Computed values

| compound | case | method | remark | isotropic component of the ⁹¹Zr hyperfine tensor [MHz] |
|---|---|---|---|---|
| baddeleyite (zirconia) | complex of a H interstitial defect and Al at the Zr position, charge +1, spin 1/2, about C1 symmetry, nucleus: Zr with 7 O at 2.02 to 2.33 Å, 2.14 Å from the atom with the most spin | PBEsol on HSE06 geometries | a lower, rearranged state exists; the isotropic part is numerically unsure by about 3 MHz; the isotropic part lacks core polarization | 9.99 |